Calculations on orthorhombic ordered FeSe$_{1.5}$S$_{0.5}$ (011) in Pmn2$_1$ (no spin) with r2SCAN+rVV10 (remark: may be polar) yield a surface energy of 1.27 J m⁻².

With r2SCAN+rVV10, we obtain for tetragonal SrZn$_2$Sb$_2$ (103) in I4/mmm a surface energy of 0.44 J m⁻².